NiBr2 (nickel bromide) in R-3m | r²SCAN+rVV10 | calculated density 5.19 g cm⁻³ | decomposition energy ΔEd (compound minus competing phases) -312 meV atom⁻¹ | energy of cohesion 3.32 eV atom⁻¹; vs experiment: density 5.098 g/cm³ (300 K), cohesive energy 2.96 eV per atom (heats of formation)
Lu3Pt5Al6 intermetallic in Immm, compare: mixture | DFT-PBE | PBE-optimized volume 17.51 Å^3/atom | GGA-PBE formation energy E_form -1.094 eV atom⁻¹
Na5LiAs2 (sodium lithium arsenide) in Pmma | DFT-PBE | V/N 23.8 Å^3/atom
LiMgPtP (lithium magnesium platinum phosphide) in F-43m | DFT-r2SCAN | calculated density 7.52 g cm⁻³ | energy of cohesion 3.70 eV atom⁻¹ | DOS(EF) 0.097 per eV per atom
Tl2HfF6 (thallium hafnium fluoride) in C2/c | an optimally tuned hybrid (PBE-based, with a spin-orbit correction) | computed difference between the minimum direct gap and the fundamental gap with the optimally tuned hybrid functional 0.06 eV
MgNi4In intermetallic in F-43m | DFT-PBE | computed band-gap energy 0.00 eV
LaAuO3 (lanthanum gold oxide) in Pbcm | DFT-PBE | computed direct gap Eg^dir 1.84 eV
Th3NiPt2Al3 intermetallic in P-62m | DFT-r2SCAN | calculated density 10.82 g cm⁻³ | decomposition energy ΔEd (compound minus competing phases) 9 meV atom⁻¹ | energy of cohesion 5.92 eV atom⁻¹ | DOS(EF) 0.37 per eV per atom
LiEuMgF5 (lithium europium magnesium fluoride) in Amm2 | DFT-r2SCAN | E_f -3.72 eV atom⁻¹
Ti3MoC2Se2 in P21/m | DFT-PBE | V/N 13.6 Å^3/atom
Sc3Zr2TiSi4 (scandium zirconium titanium silicide) in P-4n2 | DFT-PBE | V/N 18.4 Å^3/atom
LiSrIrIn4 intermetallic in P4/mmm | DFT-r2SCAN | magnetic moment per atom 0.00 μB per atom
LuAlF6 (lutetium aluminum fluoride) in Imma | DFT-HSE06 | computed band-gap energy 9.44 eV
NaMn2N3 (sodium manganese nitride) in Cmc21 | DFT-r2SCAN | calculated density 3.98 g cm⁻³ | decomposition energy ΔEd (compound minus competing phases) 97 meV atom⁻¹ | energy of cohesion 4.01 eV atom⁻¹ | DOS(EF) 0.26 per eV per atom
MnIr2Se4 (manganese iridium selenide) in Fd-3m | r²SCAN+rVV10 | E_f -0.49 eV atom⁻¹
YNBr in C2/m | r²SCAN+rVV10 | E_f -1.78 eV atom⁻¹
Ca2HfMoO6 (calcium hafnium molybdenum oxide) in P21/c | r²SCAN+U | computed direct gap Eg^dir 1.41 eV
AlVO4 (aluminum vanadium oxide) in P21/c | DFT-r2SCAN | V/N 16.7 Å^3/atom
La(CN2)Cl in Pnma | DFT-r2SCAN | E_f -1.47 eV atom⁻¹
Hf2GeH in I4/mcm | DFT-r2SCAN | E_f -0.72 eV atom⁻¹
WRu3Ga2 intermetallic in Cmcm, spin polarization neglected | DFT-r2SCAN | calculated density 12.42 g cm⁻³ | energy of cohesion 5.73 eV atom⁻¹ | DOS(EF) 0.087 per eV per atom
NbICl in P-1 | r²SCAN+rVV10 | calculated density 4.79 g cm⁻³ | decomposition energy ΔEd (compound minus competing phases) 172 meV atom⁻¹ | energy of cohesion 4.09 eV atom⁻¹ | DOS(EF) 0.00 per eV per atom
YCoGa2 intermetallic in Cmcm | DFT-r2SCAN | calculated density 6.96 g cm⁻³ | DOS(EF) 0.78 per eV per atom
Sr2BeN2 in C2/m | DFT-r2SCAN | V/N 17.8 Å^3/atom
CdPtF6 (cadmium platinum fluoride) in R-3 | r²SCAN+rVV10 | calculated density 6.59 g cm⁻³ | decomposition energy ΔEd (compound minus competing phases) -78 meV atom⁻¹ | energy of cohesion 3.53 eV atom⁻¹; vs experiment: density 6.28 g/cm³ (LiSbF6 type, powder)
Cs3Bi intermetallic in Fm-3m | r²SCAN+rVV10 | calculated density 5.15 g cm⁻³ | decomposition energy ΔEd (compound minus competing phases) -108 meV atom⁻¹ | energy of cohesion 1.76 eV atom⁻¹; vs experiment: density 4.92 g/cm³ (β)
Ge2SiSe3 in Cm | DFT-HSE06 | computed band-gap energy 0.39 eV
Li3NbSiN4 in I-4 | DFT-r2SCAN | magnetic moment per atom 0.00 μB per atom
berlinite (AlPO4) | an optimally tuned hybrid (PBE-based) | computed difference between the minimum direct gap and the fundamental gap with the optimally tuned hybrid functional 0.09 eV | tuned fraction of short-range exact exchange 39.3 % | Wannier spread Ω of the orbital used for tuning 1.23 Å²
Co2VO5 in Cc | DFT-r2SCAN | site magnetic moment (max.) 2.38 μB | magnetization 0.00 T | magnetic energy difference ΔE = E_other − EFM (lowest-energy other order) -40 meV per magnetic atom
Y3Mn3Ga2Ge in P-62m | DFT-r2SCAN | computed band-gap energy 0.00 eV
PdF4 (palladium fluoride) in I41md | DFT-r2SCAN | E_f -1.36 eV atom⁻¹